Mn2NiGaN (P4/mmm, No. 123) (shear strain of +1.8% between the [001] and [100] directions) was studied in vdW-DF-cx, where its net magnetization equals 0.6 μ_B/atom.